First-principles data

Crystal	Space group	Theory	DOS within ~0.4 eV of EF [states/eV per atom]
rhombohedral Mo3Se3I	R-3	BEEF-vdW	0.508